HSE06 predicts that a vacant O site in triclinic La2W2O9 (site 2i at 0.18 0.53 0.9) (remark: further charges may be stable) has a transition level above valence band (+2/+1) of 3.72 eV, a transition level below conduction band (+2/+1) of 0.77 eV, a transition level above valence band (+1/0) of 4.36 eV and a transition level below conduction band (+1/0) of 0.13 eV.

HSE06 gives α-cadmium diphosphide(010) (outermost layer P, subsurface Cd, from the bulk band edges) an ionization energy of 5.41 eV.

r²SCAN gives a self-trapped electron in Sr3ZnPdO6 [R-3c] a trapping energy of 0.93 eV, a level below conduction band of 1.92 eV and a distortion energy of 0.99 eV.

r²SCAN predicts that the (010) surface of Rb2BeF4 [Pnma] (ending in F over Rb2BeF2) has a filled surface states above valence top of 0.51 eV, an empty surface states below conduction bottom of 0.59 eV and a tensile surface stress averaged over directions of 0.0 N/m.

HSE06 gives substitutional Li on the Cd site in MgCdGe2As4 [I-4, #82] a transition level above valence band (0/-1) of 0.02 eV and a transition level below conduction band (0/-1) of 1.09 eV.

DD-RSH-CAM predicts that S on the Sn site in Ga4SnS7 [Pc, #7] has a transition level above valence band (+2/+1) of 0.32 eV, a transition level below conduction band (+2/+1) of 3.46 eV, a transition level above valence band (+1/0) of 0.57 eV, a transition level below conduction band (+1/0) of 3.20 eV, a transition level above valence band (0/-2) of 2.00 eV and a transition level below conduction band (0/-2) of 1.78 eV.

r²SCAN with HSE06 band edges gives substitutional Li on the Sr site in Sr4Cu2O7 [P21/c, #14] (site 4e at 0.29 0.22 0.21, in equilibrium with the phases into which the crystal would decompose) a formation energy with Fermi level in mid gap of 1.86 eV.

r²SCAN predicts that 6H-perovskite Ba3InRu2O9(0001) (outermost layer a half-occupied layer of In, subsurface 3 O, from the bulk band edges) has an ionization energy of 4.94 eV.

r²SCAN predicts that HoFe4Al8(110) [I4/mmm, #139] (outermost layer a half-occupied layer of Fe, subsurface 2 Al) (remark: 4f moments left out) has a moment within spheres of topmost atoms (Fe) of 2.75 μB.

r²SCAN with HSE06 band edges gives a Se interstitial in copper germanium selenide (Cu2GeSe3) [Cc, #9] (in the growth that favours it most) (remark: further charges may be stable) a formation energy with Fermi level in mid gap of 2.46 eV.

r²SCAN gives La4HfN5(101) [I4, #79] (outermost layer La, subsurface N, La, N and Hf) a work function of 2.70 eV.

r²SCAN+rVV10 gives ThOBr [R-3m] a nearest neighbours (Th–O) of 2.35 Å and a nearest neighbours (Th–Br) of 3.11 Å.

r²SCAN+rVV10 with HSE06 band edges predicts that a vacant Cu site in Cu3Ga3Te4Se2 [C2, #5] (site 4c at 0.04 0 0.29) has a transition level above valence band (0/-1) of 0.03 eV and a transition level below conduction band (0/-1) of 1.28 eV.

r²SCAN predicts that substitutional W on the Hf site in ordered Hf0.5Zr0.5O2 [Pc, #7] (an ordered alloy) (remark: some electrons of W_Hf(-3) may be the host's own; some electrons of W_Hf(-4) may be the host's own) has a transition level above valence band (-3/-4) of 4.55 eV.

r²SCAN predicts that CrTi3S6(11-26) [R-3, #148] (outermost layer 3 S, subsurface CrTi3) has a surface energy of 0.58 J/m².

r²SCAN with HSE06 band edges gives Zn on the Ga site in spinel zinc gallate [Fd-3m, #227] (remark: further charges may be stable) a transition level above valence band (0/-1) of 1.71 eV and a transition level below conduction band (0/-1) of 2.69 eV.

r²SCAN predicts that YMnRuSi2(001) [I-4m2, #119] (outermost layer a half-occupied layer of Y, subsurface Si) has a mean surface energy of 1.97 J/m² and a mean tensile surface stress averaged over directions of 0.5 N/m.

r²SCAN predicts that YCuSe2(100) [C2/m, #12] (outermost layer Cu, subsurface Se, from the bulk band edges) has an ionization energy of 5.24 eV.

r²SCAN predicts that the (110) surface of Co7NiSi16 [Fm-3m] (ending in Co3NiSi8 over Co4Si8) has a work function of 5.07 eV.

r²SCAN+U+rVV10 predicts that Mg3VBr8 [R-3m, #166] has an exfoliation energy of 12.0 meV/Å², an exfoliation energy of 50 meV/atom, a layer ionisation energy of 6.18 eV, a layer electron affinity of 2.81 eV and a layer thickness between outermost nuclei of 3.01 Å.

r²SCAN gives a neutral vacant F site in BiCuF6 [R-3, #148] (F-rich) a formation energy of 1.80 eV.

r²SCAN predicts that the Si–Ge complex (Si_La–Ge_La) in A-type lanthana has a binding energy (positive if they attract) (Ge_La(+1) + Si_La(+1) → Ge_La–Si_La(+2)) of -0.10 eV, a binding energy (positive if they attract) (Ge_La(-1) + Si_La(+1) → Ge_La–Si_La(0)) of 0.68 eV and a binding energy (positive if they attract) (Ge_La(-3) + Si_La(+1) → Ge_La–Si_La(-2)) of 0.64 eV.

r²SCAN predicts that the (110) surface of Ba2F5 [Ibam] (ending in F over Ba) has a tensile surface stress averaged over directions of 0.1 N/m.

r²SCAN+rVV10 with HSE06 band edges predicts that substitutional K on the In site in zinc-blende indium(III) arsenide [F-43m, #216] (in the growth that favours it most) (remark: further charges may be stable) has a formation energy with Fermi level at valence band top (charge 0) of 2.88 eV, a formation energy with Fermi level at valence band top (charge -1) of 3.42 eV and a formation energy with Fermi level at valence band top (charge -2) of 4.13 eV.

r²SCAN with HSE06 band edges predicts that substitutional Be on the B site in Ag2GaBO4 [I-4, #82] (in equilibrium with the phases into which the crystal would decompose) (remark: further charges may be stable) has a formation energy with Fermi level in mid gap of 0.70 eV.

r²SCAN with HSE06 band edges gives substitutional Cl on the O site in lutetia (Lu2O3) [Ia-3, #206] a unpaired electrons (charge +1) of 0.00, a unpaired electrons (charge 0) of 1 and a unpaired electrons (charge -1) of 0.00.

r²SCAN+rVV10 gives a self-trapped hole (STH) in AgMg2AlSe4 [I-42m, #121] a trapping energy of 0.11 eV, a level above valence band of 0.47 eV and a distortion energy of 0.36 eV.

r²SCAN+rVV10 with HSE06 band edges predicts that Al on the Se site in aluminium selenide (Al2Se3) [Cc, #9] (site 4a at 0.15 0.25 0.89) (remark: further charges may be stable) has a unpaired electrons (charge +3) of 0.00, a unpaired electrons (charge +2) of 1, a unpaired electrons (charge +1) of 0.00, a unpaired electrons (charge 0) of 1 and a unpaired electrons (charge -1) of 0.00.

r²SCAN+rVV10 predicts that the (001) surface of CsAlBr4 [Pnma] (ending in Br over Br and CsBr2) has a surface energy of 0.12 J/m².

r²SCAN gives L12 YPd3(110) [Pm-3m, #221] (outermost layer 2 Pd, subsurface YPd and, on the other side, outermost layer YPd, subsurface 2 Pd) a mean surface energy of 1.68 J/m² and a mean tensile surface stress averaged over directions of 0.9 N/m.

r²SCAN gives a chemically disordered alloy of CuIn0.733Sc0.267O2 [R-3m, #166] a mixing energy of 11.8 meV/atom, an interaction parameter of 0.242 eV per shared site, a density of 5.92 g/cm³ and a volume above Vegard's law of 0.2 %.

PBE0 gives the vacancy–Mg complex (Va_O–Mg_Hf) in ferroelectric orthorhombic hafnia a binding energy (positive if they attract) (Mg_Hf(-2) + v_O(+2) → Mg_Hf–v_O(0)) of 1.60 eV, a binding energy (positive if they attract) (Mg_Hf(-2) + v_O(+1) → Mg_Hf–v_O(-1)) of 0.83 eV, a binding energy (positive if they attract) (Mg_Hf(-2) + v_O(0) → Mg_Hf–v_O(-2)) of 0.09 eV and a binding energy (positive if they attract) (Mg_Hf(-2) + v_O(-2) → Mg_Hf–v_O(-4)) of -0.44 eV.